DFT results

compound & functional & remark & result \\
\hline
Sb adatom on bare NiAl(110) & transition-state theory on rev-vdW-DF2 with r2SCAN+rVV10's prefactor & the same calculation in r2SCAN+rVV10 missed its lab check on barriers & hop frequency per pathway in the easiest direction at 25 °C 17000 s⁻¹; hop frequency per pathway in the easiest direction at 100 °C 740000 s⁻¹; hop frequency per pathway in the easiest direction at 250 °C 5.6e+07 s⁻¹; hop frequency per pathway in the easiest direction at 400 °C 6.2e+08 s⁻¹ \\
Cl adatom on Mo(211) & transition-state theory on r2SCAN+rVV10 & this method missed its lab check on barriers; the slab's magnetism may be an artefact & hop frequency per pathway in the easiest direction at 25 °C 9200 s⁻¹; hop frequency per pathway in the easiest direction at 100 °C 520000 s⁻¹; hop frequency per pathway in the easiest direction at 250 °C 5.2e+07 s⁻¹; hop frequency per pathway in the easiest direction at 400 °C 6.7e+08 s⁻¹ \\
a single Ru adatom on monolayer h-BN under 3% of biaxial tension & transition-state theory on HSE06//r2SCAN+rVV10 with r2SCAN+rVV10's prefactor & the same calculation in r2SCAN+rVV10 missed its lab check on barriers & hop frequency per pathway in the easiest direction at 25 °C 1.5e+06 s⁻¹; hop frequency per pathway in the easiest direction at 100 °C 2.8e+07 s⁻¹; hop frequency per pathway in the easiest direction at 250 °C 7.8e+08 s⁻¹; hop frequency per pathway in the easiest direction at 400 °C 4.9e+09 s⁻¹ \\
Hf_1 on monolayer WSe2 & transition-state theory on rev-vdW-DF2 with r2SCAN+rVV10's prefactor & the same calculation in r2SCAN+rVV10 missed its lab check on barriers; the adatom is metastable, as it's lower once it enters or rearranges the surface & hop frequency per pathway in the easiest direction at 25 °C 42 s⁻¹; hop frequency per pathway in the easiest direction at 100 °C 7200 s⁻¹; hop frequency per pathway in the easiest direction at 250 °C 2.6e+06 s⁻¹; hop frequency per pathway in the easiest direction at 400 °C 6.8e+07 s⁻¹ \\
a single Cr adatom on Ta(110) & transition-state theory on PBEsol with r2SCAN+rVV10's prefactor & the same calculation in r2SCAN+rVV10 missed its lab check on barriers & hop frequency per pathway in the easiest direction at 25 °C 1.2e+06 s⁻¹; hop frequency per pathway in the easiest direction at 100 °C 2.1e+07 s⁻¹; hop frequency per pathway in the easiest direction at 250 °C 5.5e+08 s⁻¹; hop frequency per pathway in the easiest direction at 400 °C 3.4e+09 s⁻¹ \\
single Mg atom adsorbed on clean orthorhombic NiSi(010) (Pnma axes, b shortest) & transition-state theory on rev-vdW-DF2 with r2SCAN+rVV10's prefactor & the same calculation in r2SCAN+rVV10 missed its lab check on barriers; probably depends on the cell's size; the thin slab distorts; the surface is metastable, as it has a lower form & hop frequency per pathway in the easiest direction at 25 °C 9500 s⁻¹; hop frequency per pathway in the easiest direction at 100 °C 520000 s⁻¹; hop frequency per pathway in the easiest direction at 250 °C 5.1e+07 s⁻¹; hop frequency per pathway in the easiest direction at 400 °C 6.4e+08 s⁻¹ \\
adsorbed Au monomer on Ru(0001) stretched biaxially by 3% & transition-state theory on r2SCAN+rVV10 & not checked against measurements & hop frequency per pathway in the easiest direction at 25 °C 9.5e+09 s⁻¹; hop frequency per pathway in the easiest direction at 100 °C 2.5e+10 s⁻¹ \\
a single Cl adatom on Hf(0001) & transition-state theory on r2SCAN+rVV10 with PBEsol's prefactor & this method missed its lab check on barriers; the program warned about an electronic state; the slab's magnetism may be an artefact & hop frequency per pathway in the easiest direction at 25 °C 2.8e+07 s⁻¹; hop frequency per pathway in the easiest direction at 100 °C 2.8e+08 s⁻¹; hop frequency per pathway in the easiest direction at 250 °C 3.9e+09 s⁻¹; hop frequency per pathway in the easiest direction at 400 °C 1.7e+10 s⁻¹ \\
a single Sb adatom on bare TiN(111), ending in Ti & transition-state theory on rev-vdW-DF2 & the same calculation in r2SCAN+rVV10 missed its lab check on barriers; the search for paths was incomplete; the program warned about an electronic state & hop frequency per pathway in the easiest direction at 25 °C 4.2e+10 s⁻¹ \\
individual chromium adatom on the surface of monolayer 1T-ZrS2 & transition-state theory on PBEsol with r2SCAN+rVV10's prefactor & the same calculation in r2SCAN+rVV10 missed its lab check on barriers; a closer site of lower spin may have been missed & hop frequency per pathway in the easiest direction at 25 °C 0.0025 s⁻¹; hop frequency per pathway in the easiest direction at 100 °C 3.0 s⁻¹; hop frequency per pathway in the easiest direction at 250 °C 9500 s⁻¹; hop frequency per pathway in the easiest direction at 400 °C 830000 s⁻¹ \\
Ir adatom on Au(111) & transition-state theory on PBEsol with r2SCAN+rVV10's prefactor & the same calculation in r2SCAN+rVV10 missed its lab check on barriers; functionals disagree on its spin & hop frequency per pathway in the easiest direction at 25 °C 4.6e+09 s⁻¹; hop frequency per pathway in the easiest direction at 100 °C 1.6e+10 s⁻¹; hop frequency per pathway in the easiest direction at 250 °C 6.6e+10 s⁻¹ \\
single Ir adatom on fcc Co(111) & transition-state theory on r2SCAN+rVV10 with RPBE's prefactor & this method missed its lab check on barriers; only a scale, as the barrier is under 3 kT & hop frequency per pathway in the easiest direction at 25 °C 5.9e+11 s⁻¹; hop frequency per pathway in the easiest direction at 100 °C 7.5e+11 s⁻¹; hop frequency per pathway in the easiest direction at 250 °C 9.7e+11 s⁻¹ \\
lone Mn adatom on 3% biaxially compressed Cu(110) & transition-state theory on r2SCAN+rVV10 & not checked against measurements & hop frequency per pathway in the easiest direction at 25 °C 7.5e+09 s⁻¹; hop frequency per pathway in the easiest direction at 100 °C 2.3e+10 s⁻¹; hop frequency per pathway in the easiest direction at 250 °C 8.4e+10 s⁻¹ \\
a single Ga adatom on Fe(100) & transition-state theory on RPBE & the same calculation in r2SCAN+rVV10 missed its lab check on barriers & hop frequency per pathway in the easiest direction at 25 °C 34 s⁻¹; hop frequency per pathway in the easiest direction at 100 °C 5900 s⁻¹; hop frequency per pathway in the easiest direction at 250 °C 2.1e+06 s⁻¹; hop frequency per pathway in the easiest direction at 400 °C 5.3e+07 s⁻¹ \\
H adatom on Zn(0001) & transition-state theory on r2SCAN+rVV10 & this method missed its lab check on barriers; only a scale, as the barrier is under 3 kT & hop frequency per pathway in the easiest direction at 250 °C 1e+12 s⁻¹; hop frequency per pathway in the easiest direction at 400 °C 1.6e+12 s⁻¹ \\
Al_1 on monolayer MoTe2 & transition-state theory on PBEsol with r2SCAN+rVV10's prefactor & the same calculation in r2SCAN+rVV10 missed its lab check on barriers; the program warned about an electronic state & hop frequency per pathway in the easiest direction at 25 °C 3.8e+08 s⁻¹; hop frequency per pathway in the easiest direction at 100 °C 2.6e+09 s⁻¹; hop frequency per pathway in the easiest direction at 250 °C 2.4e+10 s⁻¹; hop frequency per pathway in the easiest direction at 400 °C 8e+10 s⁻¹ \\